Computed values

1. low-density a-InGaZnO4 model with ρ = 4.75 g·cm⁻³, O atom (bonded to 2 In and 2 Zn; to 2 In and 1 Zn without the defect; 2.86 Å from the defect) at interstitial H (charge -1; as H on metal; nearest metals In at 1.7 Å, In at 3.0 Å, Ga at 3.2 Å, In at 3.3 Å and Zn at 3.6 Å): r2SCAN (remark: not checked against measurements; a learned potential made the glass; usually not the lowest form at this charge; without the cell's charged background, about 0.2 eV higher per unit of positive charge; with the core hole its sign may differ) initial-state O 1s core-level binding energy shift relative to the O average in the defect-free film -0.46 eV, initial-state chemical shift of the O 1s XPS binding energy from the same atom's defect-free value -0.45 eV
2. the Si adatom on Rh-terminated Pnma Rh2Si(100), ideal cut, lowest-energy termination: RPBE (remark: not checked against measurements) effective formation energy, measured from the perfectly stoichiometric bulk crystal at 300 °C 1.39 eV
3. an isolated pair of neutral Mo and Sn atoms, lowest electronic state found, spin-unrestricted: scalar-relativistic r2SCAN ⟨S**2⟩ at r = 2.4 Å 6.89
4. hexagonal niobium disilicide (NbSi2) (No. 181), (11-21) surface plane, outer planes as cut: NbSi/Si/Si/NbSi at depths of 0.0/0.1/1.5/1.6 Å: rev-vdW-DF2 (remark: not checked against measurements) γ_surf 2.7 J m⁻²
5. gas-phase dissociative electron attachment e⁻ + Mo(allyl)3 → Mo(allyl)2 + allyl⁻: ωB97M-V//ωB97X-D3(BJ) (remark: not checked against measurements; a ground state's spin is unsure) thermodynamic threshold (T = 0 K) 2.21 eV
6. hexagonal aluminium nitride (AlN) (No. 186), struck N lattice atom, hexagonal wurtzite lattice, struck atom bound to 4 aluminum atoms, cell of 192 atoms at 0 K, a single 29.7 eV recoil in the [-0.79 -0.21 1 -0.34] direction, 40° from heading straight for a bonded atom, initial line of flight missing the aluminum atom 1.5 Å ahead by 1.2 Å: r2SCAN (remark: not checked against measurements) highest potential energy of any trajectory frame, referenced to the ideal crystal 23.76 eV
7. monoclinic hafnium zirconate (HfZrO4) (No. 7), fluorine–nitrogen complex (F_O–N_O), polar orthorhombic phase, Hf and Zr in alternate (001) planes, charge +2, on the O site with 2 Hf at 2.04 to 2.13 Å and 1 Zr at 2.17 Å and the O site with 2 Zr at 2.04 to 2.16 Å and 1 Hf at 2.13 Å, atom: Zr with 5 O at 2.04 to 2.12 Å, 1 N at 2.17 Å and 1 F at 2.38 Å, 2.2 Å from the defect: r2SCAN ΔSCF (remark: such values missed their lab check, which had only other elements) Zr 3d core-level binding energy shift from the defect-free crystal 0.11 eV, Zr 3d BE shift due to initial-state effects, relative to the perfect lattice 0.10 eV, ΔEB(Zr 3d) due to final-state effects (vs. the pristine host) 0.01 eV
8. aqueous cleavage of the Si-C bond of Si(OH)3-CH2OH (a cluster model of a low-k film, as made or after a plasma) by HF, 3 additional explicit water molecules, 1 M etchant, associative mechanism: DLPNO-CCSD(T)/CBS//B3LYP-D4 plus ωB97M-V/SMD solvation (remark: this method missed its lab check) Gibbs free energy of the reactant complex relative to the separated reactants at 25 °C 27.7 kJ/mol, free energy of activation from the separated reactants to the first transition state at 25 °C (Si–F bond formation with 3 hydrogen transfers) 68.1 kJ/mol, Gibbs free energy change for forming the intermediate adduct from the separated reactants at 25 °C 19.8 kJ/mol, Gibbs free energy of TS2 (Si–C bond cleavage with 4 H transfers) relative to the separated reactants at 25 °C 163.6 kJ/mol, Gibbs free energy change from the separated reactants to the product complex at 25 °C -121.4 kJ/mol
9. gas-phase dissociation Zn(Me-amd)⁺ → Zn + Me-amd⁺ (rearranged), Me-amd: N,N'-dimethylacetamidinato: ωB97M-V//ωB97X-D3(BJ) (remark: not checked against measurements) E_diss at 0 K 2.77 eV
10. CH3C(CH)C(CH2)CH2* + O* → CH3C(C)C(CH2)CH2* + OH* on Ru(10-15): RPBE//rev-vdW-DF2 activation barrier from reactants adsorbed at infinite separation 1.21 eV
11. gas-phase reaction Ta(tBu)Cl4 → TaCl4 + tBu: a collision-limit estimate on r2SCAN-D4//PBE0-D3(BJ) (remark: not checked against measurements) log10 of the upper-bound first-order rate constant (s⁻¹) in the high-pressure limit at 200 °C 2.4, log10 of the upper-bound first-order rate constant (s⁻¹) in the high-pressure limit at 300 °C 5.4, log10 of the upper-bound first-order rate constant (s⁻¹) in the high-pressure limit at 400 °C 7.4
12. a-InGaZnO (In:Ga:Zn = 1:3:6), Ga atom (bonded to 4 O; 3.80 Å from the defect) at an O vacancy (charge +2; the missing O was bonded to 1 Ga and 3 Zn; nearest metals Zn at 2.0 Å, Zn at 2.5 Å, Zn at 2.7 Å, Ga at 2.8 Å and Ga at 3.1 Å): r2SCAN (remark: such values missed their lab check; a learned potential made the glass; includes a lasting rearrangement of the glass) ⁷¹Ga C_Q -15.1 MHz, ηQ 0.33